Simulation summary

Within HSE06, a Ga_Mg center in MgGa2GeN4 (I-42m) is found to have a donor level (+/0) above E_v of 3.39 eV and a donor level (+/0) below E_c of 0.03 eV.

Within DD-RSH-CAM, a La_Ca center in SrCaTeSe (R3m) is found to have a donor level (+/0) above E_v of 2.66 eV and a donor level (+/0) below E_c of 0.25 eV.

A Ge_Al center in TiFeIrAl (F-43m) was studied in HSE06, where its donor level (+/0) above E_v equals 0.76 eV and its donor level (+/0) below E_c equals 0.86 eV.

The (H_i + F_O) complex in magnesia (MgO) was studied in PBE0, where its transition level (2+/0) above E_v equals 4.08 eV.